DFT results

LAK on r2SCAN geometries gives a Ga atom (bonded to 4 O; 3.17 Å from the defect) at an O vacancy holding one H (charge -1; as H on metal; the missing O was bonded to 3 Ga; nearest metals Ga at 1.9 Å, Ga at 2.0 Å, Ga at 2.5 Å, Ga at 2.9 Å and Zn at 3.0 Å) in amorphous gallium-zinc oxide (5:1 Ga:Zn) (remark: such values missed their lab check; a learned potential made the glass; metals trap two of the electrons; includes a lasting rearrangement of the glass; the sign means little, as η is near 1) a C_Q(⁷¹Ga) of 11.1 MHz. HSE06 predicts that an O vacancy near the interface of amorphous Y2O3 on amorphous SiO2 (5.6 Å into the amorphous SiO2 from interface 1, at a site bonded to 2 Si) (remark: one site in one model; a metastable level; includes a wider rearrangement of the stack; this method missed its lab check) has a thermodynamic charge-state transition energy (+1/0) measured from the valence band top of amorphous Y2O3 of 0.65 eV, a conduction band minimum of amorphous Y2O3 minus the (+1/0) charge transition level of 4.50 eV, a thermodynamic charge-state transition energy (+1/0) measured from the valence band top of amorphous SiO2 of 2.08 eV and a conduction band minimum of amorphous SiO2 minus the (+1/0) charge transition level of 5.39 eV. HSE06-D3(BJ)//r2SCAN+rVV10 gives the etch step (*Ge)2Ge(OH)2 + H2O(g) + NH3(g) → (*Ge)Ge(OH)3 + *GeH + NH3(g) (H2O breaking the Ge-Ge back bond, with NH3 as the proton's relay; once the site has reacted with 1 H2O) on Ge(100)-(2×1), with one H on each dimer atom (1.28 nm² cell) (remark: r2SCAN+rVV10 missed its lab check on barriers; a barrierless path may exist; a higher saddle may lie on the way; the saddle covers only a later part of the step; the saddle covers only part of the step) a transition-state energy relative to the adsorbed products of 0.94 eV. ωB97M-V//r2SCAN+rVV10 predicts that the reaction ZrH2* + F* + H2(g) → ZrH3* + HF(g) at a top Zr atom (originally bonded to 6 F; already out on the surface, 6.4 Å from its lattice site) on fluorinated (-111) surface of monoclinic ZrO2 with 18.0 F atoms per nm² (restructured surface, 1.33 nm² supercell) (remark: not checked against measurements; includes a rearrangement of the surface; the surface has many rebuilt forms, and lower ones may exist; the surface is metastable, as it has a lower form) has a reaction energy for uptake of the ligand of 1.72 eV.